Compound	Space group	Method	Remark	ΔHf [eV/atom]
scandium(III) selenide	C2/m, No. 12	DFT-r2SCAN	-	-1.98
CaCuZnAl	R3m	PET-MAD-S 1.6 (machine-learned potential)	-	-0.30
NaIr₂	Fd3̄m, No. 227	optB88-vdW	-	0.29
FeZn₂Cu	P4/mmm, No. 123	DFT-HSE06	-	-0.06
LaMg₆In₂	P4/mmm, No. 123	DFT-r2SCAN	-	-0.24
ZrSi₄C₅	I4̄, No. 82	DFT-PBEsol	-	-0.11
CdInBiSe	R3m, No. 160	DFT-PBEsol	-	-0.20
AlB₃N₃P	R3m, No. 160	LAK	doubtful: it includes the strain energy of another functional's geometry	-0.67
MgHfCu2	P4/mmm	DFT-HSE06	doubtful: it includes the strain energy of another functional's geometry	-0.06
LiAgMgSiSe3Te	P1	DFT-r2SCAN	-	-0.78
LaIn₂	Fd3̄m, No. 227	AM05	-	-0.54
RbBaAs	P6₃/mmc, No. 194	DFT (LDA)	doubtful: it includes the strain energy of another functional's geometry	-0.93